r²SCAN run on amorphous oxide with a metal composition of In:Ga:Zn = 1:1:2, O atom (bonded to 1 Ga and 2 Zn at 1.83 to 1.95 Å), defect-free, quenched sample 1 (remark: such values missed their lab check; a learned potential made the glass; the sign means little, as η is near 1) finished: electric quadrupole coupling constant C_Q of the O-17 nucleus = -2.43 MHz, electric-field-gradient (EFG) asymmetry η = 0.90
HSE06 on r2SCAN geometries run on amorphous oxide with a metal composition of In:Ga:Zn = 1:2:1, O atom (bonded to 1 In, 1 Ga and 2 Zn at 1.93 to 2.11 Å), defect-free, quenched sample 2 (remark: such values missed their lab check; a learned potential made the glass) finished: electric quadrupole coupling constant C_Q of the O-17 nucleus = -2.29 MHz
LAK on r2SCAN geometries run on amorphous indium-gallium oxide (1:5 In:Ga), O atom (bonded to 3 Ga; 3.44 Å from the defect) at interstitial H (charge -1; as a hydroxyl; nearest metals Ga at 2.6 Å, Ga at 2.6 Å, Ga at 2.7 Å, Ga at 2.8 Å and Ga at 2.8 Å) (remark: such values missed their lab check; a learned potential made the glass; metals trap two of the electrons, and in HSE06 such forms are almost never as stable as charge +1; includes a lasting rearrangement of the glass) finished: electric quadrupole coupling constant C_Q of the O-17 nucleus = 6.44 MHz
r2SCAN with semicore states run on amorphous oxide with a metal composition of In:Ga:Zn = 1:3:2, O atom (bonded to 1 In and 2 Ga at 1.83 to 2.19 Å), defect-free, quenched sample 4 (remark: such values missed their lab check; a learned potential made the glass) finished: electric quadrupole coupling constant C_Q of the O-17 nucleus = 5.63 MHz
LAK on r2SCAN geometries run on low-density a-InGaZnO4 model with ρ = 4.75 g·cm⁻³, O atom (bonded to 2 In and 2 Zn; 3.62 Å from the defect) at interstitial H (charge -1; as a hydroxyl; nearest metals Zn at 2.6 Å, In at 2.8 Å, In at 2.8 Å, Zn at 2.9 Å and Zn at 3.1 Å) (remark: such values missed their lab check; a learned potential made the glass; it may ionize in a larger cell; metals trap two of the electrons, and in HSE06 such forms are almost never as stable as charge +1) finished: electric quadrupole coupling constant C_Q of the O-17 nucleus = 3.30 MHz
LAK on r2SCAN geometries run on amorphous oxide with a metal composition of In:Ga:Zn = 3:2:1, O atom (bonded to 2 In and 2 Ga; 2.48 Å from the defect) at an O vacancy (charge 0; the missing O was bonded to 2 In and 1 Ga; nearest metals In at 1.7 Å, In at 1.8 Å, Ga at 2.4 Å, In at 3.0 Å and Ga at 3.4 Å) (remark: such values missed their lab check; a learned potential made the glass) finished: electric quadrupole coupling constant C_Q of the O-17 nucleus = 3.12 MHz
LAK on r2SCAN geometries run on amorphous In-Zn oxide (In:Zn = 1:3), O atom (bonded to 2 In and 2 Zn; 1.91 Å from the defect) at an O vacancy (charge +2; the missing O was bonded to 3 In and 1 Zn; nearest metals Zn at 1.7 Å, In at 2.6 Å, In at 2.7 Å, In at 2.8 Å and Zn at 3.2 Å) (remark: such values missed their lab check; a learned potential made the glass; includes a lasting rearrangement of the glass) finished: electric quadrupole coupling constant C_Q of the O-17 nucleus = 3.46 MHz
r2SCAN with semicore states run on amorphous indium-zinc oxide (5:1 In:Zn), O atom (bonded to 4 In at 2.16 to 2.32 Å) (the higher in coupling of 2 such), defect-free, quenched sample 2 (remark: such values missed their lab check; a learned potential made the glass) finished: electric quadrupole coupling constant C_Q of the O-17 nucleus = -1.55 MHz
LAK on r2SCAN geometries run on amorphous indium-gallium oxide (1:1 In:Ga), O atom (bonded to 2 In and 1 Ga; 3.20 Å from the defect) (the higher in coupling of 2 such) at an O vacancy (charge 0; the missing O was bonded to 2 In and 1 Ga; nearest metals In at 1.6 Å, In at 1.8 Å, Ga at 2.2 Å, Ga at 3.6 Å and Ga at 3.7 Å) (remark: such values missed their lab check; a learned potential made the glass) finished: electric quadrupole coupling constant C_Q of the O-17 nucleus = 5.76 MHz
LAK on r2SCAN geometries run on amorphous oxide with a metal composition of In:Ga:Zn = 5:1:6, O atom (bonded to 2 In and 2 Zn; 3.21 Å from the defect) at interstitial H (charge +1; as a hydroxyl; nearest metals Zn at 2.6 Å, In at 2.7 Å, In at 2.7 Å, In at 2.9 Å and Zn at 2.9 Å) (remark: such values missed their lab check; a learned potential made the glass) finished: electric quadrupole coupling constant C_Q of the O-17 nucleus = -2.65 MHz
HSE06 on r2SCAN geometries run on amorphous indium-gallium oxide (3:1 In:Ga), O atom (bonded to 1 In and 2 Ga; 3.06 Å from the defect) at an O vacancy holding one H (charge +1; as H on metal; the missing O was bonded to 1 In and 2 Ga; nearest metals Ga at 1.8 Å, Ga at 2.2 Å, In at 2.3 Å, In at 3.2 Å and Ga at 3.2 Å) (remark: such values missed their lab check; a learned potential made the glass; the sign means little, as η is near 1) finished: electric quadrupole coupling constant C_Q of the O-17 nucleus = -4.32 MHz
LAK on r2SCAN geometries run on amorphous gallium-zinc oxide (1:2 Ga:Zn), O atom (bonded to 1 Ga and 2 Zn; 2.70 Å from the defect) at interstitial H (charge -1; as a hydroxyl; nearest metals Zn at 2.4 Å, Ga at 2.5 Å, Zn at 2.5 Å, Zn at 2.5 Å and Ga at 3.0 Å) (remark: such values missed their lab check; a learned potential made the glass; metals trap two of the electrons, and in HSE06 such forms are almost never as stable as charge +1) finished: electric quadrupole coupling constant C_Q of the O-17 nucleus = 5.13 MHz
LAK on r2SCAN geometries run on amorphous oxide with a metal composition of In:Ga:Zn = 4:2:3, O atom (bonded to 2 In and 1 Zn; 3.22 Å from the defect) at an O vacancy (charge 0; the missing O was bonded to 1 In, 1 Ga and 1 Zn; nearest metals In at 1.4 Å, Zn at 1.9 Å, Zn at 2.7 Å, Ga at 3.1 Å and In at 3.4 Å) (remark: such values missed their lab check; a learned potential made the glass) finished: electric quadrupole coupling constant C_Q of the O-17 nucleus = -2.79 MHz
LAK on r2SCAN geometries run on amorphous indium-zinc oxide (1:1 In:Zn), O atom (bonded to 3 In and 1 Zn; to 2 In and 1 Zn without the defect; 3.26 Å from the defect) at an O vacancy (charge +2; the missing O was bonded to 4 In; nearest metals In at 1.8 Å, In at 2.3 Å, In at 2.7 Å, In at 2.7 Å and In at 3.4 Å) (remark: such values missed their lab check; a learned potential made the glass; the structure isn't a minimum in HSE06; includes a lasting rearrangement of the glass) finished: electric quadrupole coupling constant C_Q of the O-17 nucleus = 1.25 MHz
HSE06 on r2SCAN geometries run on amorphous oxide with a metal composition of In:Ga:Zn = 2:1:1, O atom (bonded to 3 In and 1 Ga; 2.92 Å from the defect) at an O vacancy (charge +2; the missing O was bonded to 2 In and 1 Ga; nearest metals In at 2.2 Å, Ga at 2.9 Å, Zn at 3.2 Å, In at 3.4 Å and Ga at 3.8 Å) (remark: such values missed their lab check; a learned potential made the glass) finished: electric quadrupole coupling constant C_Q of the O-17 nucleus = -2.84 MHz
HSE06 on r2SCAN geometries run on amorphous oxide with a metal composition of In:Ga:Zn = 3:1:2, O atom (bonded to 2 In and 2 Zn; 3.64 Å from the defect) at an O vacancy holding one H (charge +1; as H on metal; the missing O was bonded to 2 In, 1 Ga and 1 Zn; nearest metals Zn at 1.8 Å, In at 2.0 Å, In at 2.1 Å, Ga at 2.8 Å and Ga at 3.5 Å) (remark: such values missed their lab check; a learned potential made the glass) finished: electric quadrupole coupling constant C_Q of the O-17 nucleus = 2.63 MHz
LAK on r2SCAN geometries run on amorphous In-Ga-Zn oxide (In:Ga:Zn = 2:1:3), O atom (bonded to 1 In and 3 Zn; 3.92 Å from the defect) at an O vacancy holding one H (charge -1; as H on metal; the missing O was bonded to 2 In and 2 Zn; nearest metals Zn at 1.9 Å, In at 1.9 Å, Zn at 2.3 Å, In at 2.6 Å and Zn at 3.7 Å) (remark: such values missed their lab check; a learned potential made the glass; it may ionize in a larger cell; metals trap two of the electrons, and in HSE06 such forms are almost never as stable as charge +1) finished: electric quadrupole coupling constant C_Q of the O-17 nucleus = -1.90 MHz
LAK on r2SCAN geometries run on amorphous In-Ga-Zn oxide (In:Ga:Zn = 10:1:1), O atom (bonded to 3 In; to 4 In without the defect; 3.72 Å from the defect) at interstitial H (charge -1; as a hydroxyl; nearest metals In at 2.6 Å, Ga at 2.7 Å, In at 2.7 Å, In at 3.1 Å and Zn at 3.2 Å) (remark: such values missed their lab check; a learned potential made the glass; metals trap two of the electrons, and in HSE06 such forms are almost never as stable as charge +1; includes a lasting rearrangement of the glass; the sign means little, as η is near 1) finished: electric quadrupole coupling constant C_Q of the O-17 nucleus = 4.04 MHz
HSE06 on r2SCAN geometries run on amorphous In-Ga-Zn oxide (In:Ga:Zn = 4:1:1), O atom (bonded to 4 In; 3.01 Å from the defect) at an O vacancy holding one H (charge +1; as H on metal; the missing O was bonded to 3 In and 1 Ga; nearest metals In at 2.1 Å, Ga at 2.2 Å, In at 2.3 Å, In at 2.7 Å and Zn at 3.0 Å) (remark: such values missed their lab check; a learned potential made the glass) finished: electric quadrupole coupling constant C_Q of the O-17 nucleus = 3.18 MHz
LAK on r2SCAN geometries run on amorphous Ga2O3, O atom (bonded to 3 Ga; 3.08 Å from the defect) at an O vacancy (charge 0; the missing O was bonded to 3 Ga; nearest metals Ga at 1.3 Å, Ga at 1.7 Å, Ga at 3.0 Å, Ga at 3.2 Å and Ga at 3.3 Å) (remark: such values missed their lab check; a learned potential made the glass; includes a lasting rearrangement of the glass) finished: electric quadrupole coupling constant C_Q of the O-17 nucleus = 6.20 MHz
HSE06 on r2SCAN geometries run on amorphous oxide with a metal composition of In:Ga:Zn = 2:3:1, O atom (bonded to 3 In; 3.57 Å from the defect) at an O vacancy (charge 0; the missing O was bonded to 1 In and 2 Ga; nearest metals Ga at 1.5 Å, Ga at 1.5 Å, In at 2.3 Å, Ga at 2.7 Å and Ga at 3.5 Å) (remark: such values missed their lab check; a learned potential made the glass) finished: electric quadrupole coupling constant C_Q of the O-17 nucleus = 3.63 MHz
r²SCAN run on amorphous oxide with a metal composition of In:Ga:Zn = 3:1:1, O atom (bonded to 2 In and 1 Ga at 1.78 to 2.12 Å), defect-free, quenched sample 4 (remark: such values missed their lab check; a learned potential made the glass) finished: electric quadrupole coupling constant C_Q of the O-17 nucleus = 5.41 MHz, electric-field-gradient (EFG) asymmetry η = 0.57
LAK on r2SCAN geometries run on amorphous oxide with a metal composition of In:Ga:Zn = 2:2:1, O atom (bonded to 2 In and 1 Ga at 1.88 to 2.06 Å), defect-free, quenched sample 5 (remark: such values missed their lab check; a learned potential made the glass) finished: electric quadrupole coupling constant C_Q of the O-17 nucleus = 5.33 MHz
HSE06 on r2SCAN geometries run on amorphous oxide with a metal composition of In:Ga:Zn = 1:3:6, O atom (bonded to 1 In, 1 Ga and 1 Zn at 1.83 to 2.11 Å), defect-free, quenched sample 3 (remark: such values missed their lab check; a learned potential made the glass) finished: electric quadrupole coupling constant C_Q of the O-17 nucleus = 5.09 MHz
HSE06 on r2SCAN geometries run on amorphous gallium-zinc oxide (1:1 Ga:Zn), O atom (of a hydroxyl; neighbours Ga at 1.83 Å (which has 4 O), Zn at 2.03 Å (4 O); H at 0.997 Å; 1.0 Å from the defect) at interstitial H (charge -1; as a hydroxyl; nearest metals Zn at 2.3 Å, Ga at 2.3 Å, Ga at 2.5 Å, Ga at 3.2 Å and Zn at 3.3 Å) (remark: such values missed their lab check; a learned potential made the glass; it may ionize in a larger cell; metals trap two of the electrons, and in HSE06 such forms are almost never as stable as charge +1; includes a lasting rearrangement of the glass) finished: electric quadrupole coupling constant C_Q of the O-17 nucleus = 6.96 MHz, electric-field-gradient (EFG) asymmetry η = 0.38
r²SCAN run on amorphous In-Zn oxide (In:Zn = 1:5), O atom (bonded to 1 In and 4 Zn at 1.97 to 2.29 Å), defect-free, quenched sample 2 (remark: such values missed their lab check; a learned potential made the glass) finished: electric quadrupole coupling constant C_Q of the O-17 nucleus = -1.68 MHz, electric-field-gradient (EFG) asymmetry η = 0.85